First-principles data

Calculations on tetragonal CaMgPb₂P₄ (I-4) (SL with (m, n) = (1, 1)) with DFT (PBEsol) yield an effective mass of electrons of 0.11 m_0.

Calculations on tetragonal Zr₄Ta₂BiSb (P4/mmm) (SL with (m, n) = (1, 1)) with OFR2 yield a volume per atom of 21.0 Å³ per atom.